According to RPBE ΔSCF on r²SCAN+rVV10 geometries, a C atom (in C4H12NSi; bonded to 3 H and Si) of reacted SiMe3(NMe2) (split into C4H12NSi (on Ta), CH2 (on Ta) and H (on Ta)) on bare θ-TaN(0001), ending in Ta (coverage 1.12 per nm²) (remark: its lab check passed, but had no case like this; the surface is metastable, as it has a lower form; other products may be lower) has a C 1s core-level binding energy (CLBE, Fermi-level reference, aligned to one measured peak) of 284.05 eV.
According to RPBE ΔSCF on r²SCAN+rVV10 geometries, a C atom (in C5H5; bonded to H and 2 C, and to 2 Ta of the surface; one of 4 alike) of the adsorbed product of the step RuCp2 → Ru(C5H5)* + C5H5* on clean Ta(110) surface (coverage 0.81 per nm²) (remark: its lab check passed, but had no case like this; the product may have lower forms) has a C 1s core-level binding energy (CLBE, Fermi-level reference, aligned to one measured peak) of 284.13 eV.